Calculated properties

1. RuFe, (110) film, about 8 Å thick, with Rh for the outermost Ru: PBE+rVV10L work function 4.92 eV
2. A15 Nb3Ir, neutral Ir on the Nb site (Ir_Nb), calculated in a cell of 32 atoms: DFT (PBEsol) density of states within about 0.4 eV of the Fermi level 0.788 states/eV per atom
3. Ga2SeS (R3m), sheet, 2 layers: HSE06@PBE (remark: doubtful) ionization energy 6.40 eV
4. α-copper indium selenide(110) surface, film 6.1 angstroms in thickness: HSEsol calculated smallest direct gap 1.924 eV; vs observed: bulk CuInSe2 (I-42d): band gap = 1.0 eV
5. ordered GeS0.25Te0.75, free-standing 2D crystal: revTPSS (remark: doubtful) ionization energy 4.08 eV
6. trilithium nitride (No. 191), at a (0001) biaxial strain of +1%: hybrid DFT (HSE06) calculated widest gap near the Fermi level 1.932 eV, calculated gap between filled and empty levels 1.932 eV; vs observed: unstrained Li3N (P6/mmm): band gap = 2.2 eV (300 K)
7. PbSiGe2(100) surface (No. 31), film 8.4 angstroms in thickness: DFT (r2SCAN) calculated band gap 0.28 eV
8. Ru2N(11-20) surface (No. 166), film 5.5 angstroms in thickness: DFT (PBE) work function 5.56 eV
9. Sb4P3Cl3 (Pm): DFT-LDA density of states within about 0.4 eV of the Fermi level 0.184 states/eV per atom
10. ordered RuCl1.5Br1.5 (No. 38), neutral Br monovacancy (V_Br) (site 2 of 2), 32-atom host supercell, chemical potentials taken from the elemental phases: DFT-LDA (remark: doubtful: it includes the strain energy of another functional's geometry) formation energy 2.83 eV
11. EuGe2-type calcium disilicide(11-20) surface, film 5.8 angstroms in thickness: DFT-LDA work function 4.25 eV
12. zinc silicon diarsenide (No. 160), substitutional Ag impurity at the Zn site (Ag_Zn), site fraction 1/7: DFT (r2SCAN) (remark: doubtful: it includes the strain energy of another functional's geometry) substitution energy 1.48 eV
13. NaCl-type lithium hydride(110) surface, film 4.2 angstroms in thickness: MACE-MPA-0 (machine-learned potential) surface energy 0.91 J/m2
14. SrGa2In2 (No. 44): PBE+D4 calculated band gap 0.00 eV
15. CdHgSSe(11-20) surface (No. 160), film 8.5 angstroms in thickness: DFT-LDA surface energy 0.42 J/m2
16. ordered Ge0.5Sn0.5C(11-20) surface (No. 160), film 6.8 angstroms in thickness: WC (remark: doubtful: it includes the strain energy of another functional's geometry) surface energy 0.93 J/m2